Compound, Symmetry, Case, Theory, Remark, Result
AcNaTe₂, "R-3m, No. 166", "(11-20) surface, 9.4 Å thin film", N12-SX, doubtful: it includes the strain energy of another functional's geometry, surface energy 0.53 J/m2
ScHfTi2Sb2, I4mm, -, PBEsol, -, compression modulus 115 GPa
V₂Si₂O₇, "C2/m, No. 12", "In on the Si site, site fraction 1/6", GAM, doubtful: it includes the strain energy of another functional's geometry, substitution energy 4.50 eV
Ga6PAs5, C2, -, PBEsol, -, orientationally averaged effective hole mass (harmonic average) 0.094 m₀; G_VRH 44.81 GPa; Young's modulus (Voigt–Reuss–Hill average) 111.3 GPa; Hill-averaged Poisson ratio 0.242; empirically predicted hardness HV 6.766 GPa
Co₂Sc₅, "C2/c, No. 15", -, PET-OMat-S (machine-learned potential), -, formation enthalpy -0.25 eV atom⁻¹
InZn₄Pt₃Sr₂, "C222, No. 21", -, PBEsol, -, "near-Fermi-level density of states (DOS, window half-width ≈ 0.4 eV) 0.399 states/eV per atom"
HgCd₂Se₂Te, "P3m1, No. 156", -, PET-OMAD-S (machine-learned potential), -, volume per atom 30.3 Å³/atom
TaWMo2C4, P3m1, "B substituting for C (next to 3 Ta and 3 W), 1 in 16", HSE06, -, substitution energy 1.31 eV
BiMg₂PO₆, "Cmcm, No. 63", "Ge on the Bi site, site fraction 1/4", LDA, -, net spin magnetic moment per cell 1 Bohr magnetons; highest spin moment of any atom 0.329 Bohr magnetons
BaPdSiGe2, I4mm, "(100) surface, 6.8 Å film", PBEsol, -, surface energy 0.89 J/m2
ordered Sb₂Se₀.₅Te₂.₅, "Cm, No. 8", "neutral Se-on-Te antisite (site 3 of 5), 30-atom supercell, referenced to the pure elements", LDA, doubtful: it includes the strain energy of another functional's geometry, E_f -0.15 eV
AlBa₃O₅, "I4/mcm, No. 140", "Zn on the Al site, site fraction 1/8", r²SCAN, -, a-axis length 7.219 Å; unit-cell edge length c 11.71 Å; mean dopant–neighbour distance over the 4 closest atoms 1.874 Å; ΔV_atom/V_atom 0.203 %
Nb2In, I4/mmm, "neutral In-on-Nb antisite, 27-atom cell", SG4, -, "near-Fermi-level density of states (DOS, window half-width ≈ 0.4 eV) 0.814 states/eV per atom"
HfTa2Si2, P4/mbm, "neutral Ta vacancy, 30-atom cell, from the pure elements", LDA, doubtful: it includes the strain energy of another functional's geometry, E_f 3.08 eV
inverse trirutile WCr₂O₆, "P4₂/mnm, No. 136", -, PBEsol+DMFT, not the ground state, largest persistent d-electron local moment in the paramagnet 2.910 Bohr magnetons; max. instantaneous d moment 3.060 Bohr magnetons
B₅P₂As₂Sb, "Imm2, No. 44", "Ga on the B site (next to 2 As and 2 Sb), site fraction 1/25", LDA, doubtful: it includes the strain energy of another functional's geometry, substitution energy 1.26 eV
Nb₃LiO₈, "P1, No. 1", "neutral Nb vacancy (site 3 of 3), 36-atom supercell, referenced to the pure elements", HSE06, doubtful: it includes the strain energy of another functional's geometry, E_f 13.45 eV
ZrTaW2C4, P21/m, "(010) surface, 4.7 Å film", r²SCAN, -, E_vac − EF 4.13 eV
AuAgS₂, "C2/m, No. 12", -, SevenNet-0 (machine-learned potential), -, min. optical phonon freq. at Γ (imag. as negative) 34.76 cm-1
matlockite-type CaHCl, -, "Y on the Ca site, site fraction 1/8", r²SCAN, -, net spin magnetic moment per cell 1 Bohr magnetons; highest spin moment of any atom 0.235 Bohr magnetons
Ni₂LiIO₆, "R3, No. 146", "neutral Ni vacancy (site 1 of 2), supercell size: 40 atoms", SCAN+rVV10, -, theoretical largest energy gap near the Fermi level 1.490 eV; theoretical gap between the highest occupied and lowest unoccupied levels 0.000 eV
Rh₃Ir, "Pm-3m, No. 221", -, r²SCAN, -, "near-Fermi-level density of states (DOS, window half-width ≈ 0.2 eV) 1.217 states/eV per atom; average vF 5.292 10⁵ m/s"
Sn₂Cu₂Mg₂Sr, "R-3m, No. 166", "(10-11) surface, 11.5 Å thin film", optB86b-vdW, -, "near-Fermi-level density of states (DOS, window half-width ≈ 0.2 eV) 0.345 states/eV per atom"
Gd₄Sr₃O₉, "R3, No. 146", "neutral Gd vacancy (site 4 of 4), supercell size: 32 atoms", PBEsol, -, net spin magnetic moment per cell 46 Bohr magnetons; highest spin moment of any atom 6.837 Bohr magnetons